1. SnBiSbTe4 [R3m], sheet, 2 layers: LDA electron affinity 4.53 eV